compound & space group & case & theory & electronic density of states near the Fermi level (within about 0.4 eV) [states/eV per atom] & ΔE vs. the undeformed cell [meV atom⁻¹] & average in-plane stress (tensile positive) [GPa] \\
\hline
tetragonal Pt$_2$NCl & P4$_2$, no. 77 & (001)-plane biaxial strain: +1.5%, cell clamped out of plane & DFT-PBE & 0.622 & 3.148 & 1.809 \\